Simulation summary

ordered In₀.₅Ga₀.₅Se (P6₃mc) by DFT (LDA) -> heat of formation -0.51 eV/atom